We ran DFT-r2SCAN on orthorhombic Sr₂AuGa₃ [#25] and found that its nearest neighbours (Ga–Ga) is 2.51 Å, its nearest neighbours (Au–Ga) is 2.58 Å, its nearest neighbours (Sr–Au) is 3.38 Å and its nearest neighbours (Sr–Ga) is 3.38 Å.
We ran DFT-r2SCAN on rhombohedral La₂Pd₁₅Au₂ [#166] and found that its states at Fermi level with spin-orbit coupling is 1.04 per eV per atom.
When hexagonal ScMg₂Zn₆ [#191] is calculated with DFT-r2SCAN, the width of hyperbolic range is 0.00 eV and the mean interband ε2 from 800 to 2500 nm is 52.
When rhombohedral Rb₂NpIr₃O₁₂ [#166] is calculated with DFT-r2SCAN, the states at Fermi level with spin-orbit coupling is 0.40 per eV per atom.